DFT results

At the r²SCAN+U level, orthorhombic Cr3F7 (Cmcm, No. 63) shows a D_calc of 3.62 g/cm3 and a decomposition energy ΔE_d (compound minus competing phases) of 32 meV/atom.
According to DD-r²SCANH with spin-orbit coupling, orthorhombic Ba2SrPb2O7 (Pca21, No. 29) has an energy by which the lowest direct gap exceeds the band gap with the DD-r2SCANH functional of 0.00 eV.
According to r²SCAN+U+rVV10, orthorhombic CsNiWCl6 (Pmma, No. 51) has a magnetization M of 0.00 μ_B/atom.
At the GGA-PBE level, rhombohedral BaMnVF6 (R3, No. 146) shows a formation enthalpy of -2.86 eV/atom.
At the r²SCAN+rVV10 level, rhombohedral Na2LiDyCl6 (R3, No. 146) shows a formation enthalpy of -2.35 eV/atom.
At the r²SCAN+U level, tetragonal CoI6 (P-421c, No. 114) shows a calculated E_g (direct) of 1.68 eV.
According to GGA-PBE, GaNb4Te4Se4 (F-43m) has a formation enthalpy of -0.67 eV/atom.
According to r²SCAN+rVV10, rhombohedral Sr2CoMoO6 (R-3, No. 148) has a D_calc of 5.84 g/cm3, a decomposition energy ΔE_d (compound minus competing phases) of -25 meV/atom and a cohesive energy (E_coh) of 5.78 eV/atom.
According to r²SCAN, rhombohedral ordered Na0.5Li0.5BiO3 (R3, No. 146) has a formation enthalpy of -1.27 eV/atom.
According to HSE06, orthorhombic Cs4PdSn4 (I222, No. 23) has a calculated band gap of 0.99 eV.
At the r²SCAN+rVV10 level, HgPt2Te3 (P-3m1) shows a magnetization M of 0.00 μ_B/atom.
At the HSE06 level, triclinic CsTlSn2Se6 (P1, No. 1) shows a calculated band gap of 1.94 eV.
At the r²SCAN level, rhombohedral La2Ni2Zn15 (R-3m, No. 166) shows a volume per atom of 15.8 Å³/atom.
At the r²SCAN+rVV10 level, orthorhombic RbScSnO4 (Pmn21, No. 31) shows a volume per atom of 16.5 Å³/atom.
According to r²SCAN, cubic Pb2CdWO6 has a magnetization M of 0.00 μ_B/atom.
At the r²SCAN+D3 level, monoclinic ZrI2 (Cm, No. 8) shows a magnetization M of 0.00 μ_B/atom.